Simulation summary

We ran MACE-MPA-0 (machine-learned potential) on RuIr2Si6 in P-3m1 and found that its formation energy per atom is -0.44 eV per atom.